Simulation summary

According to PBEsol, InTe (indium monotelluride) (Pm-3m, no. 221) (at 3 GPa) has an electronic DOS in a window of about ±0.2 eV centered on the Fermi energy of 0.627 states/eV per atom and an average band velocity magnitude at EF of 8.288 10⁵ m/s. According to LDA, Hf2Zr2Al3 (P6/mmm) has an electronic DOS in a window of about ±0.2 eV centered on the Fermi energy of 0.543 states/eV per atom. At the LDA level, PtVMoS6 (Cm) (at 4 GPa) shows an electronic DOS in a window of about ±0.2 eV centered on the Fermi energy of 0.321 states/eV per atom. At the GFN1-xTB (tight binding) level, Zr2S (P63/mmc, no. 194) (at 7.5 GPa) shows an electronic DOS in a window of about ±0.2 eV centered on the Fermi energy of 3.174 states/eV per atom. According to r2SCAN+rVV10, SnY4S7 (P-3m1, no. 164) (on the lattice of SnBi4S7) has a mean nearest-neighbour distance of 2.722 angstrom and a mean Y-site bond distance (CN = 6) of 2.779 angstrom. According to GW (G0W0 from PBEsol), Al7PAs2Sb4 (R3m, no. 160) (at 6 GPa) has a calculated lowest direct bandgap of 1.328 eV. According to r²SCAN, Sn3S (Pmm2, no. 25) (+2% biaxial strain in the (001) plane) has a longest Sn bond length in the first coordination shell of 3.104 angstrom and an εzz (z normal to the (001) plane) of -1.525 %. According to r²SCAN, Zr2CoNi3Ge3 (Amm2, no. 38) (+2% biaxial strain in the (001) plane) has an electronic DOS in a window of about ±0.2 eV centered on the Fermi energy of 0.682 states/eV per atom, an E(ε) − E(0) of 11.65 meV per atom and a ⟨σ∥⟩ (tension positive) of 6.285 GPa.